Computed values

MEAM (force field) gives B2 LiMg in Pm3̄m, cubic (3 GPa) (remark: without LO-TO splitting) a highest phonon wavenumber at q = 0 (without LO–TO splitting) of 290 cm-1.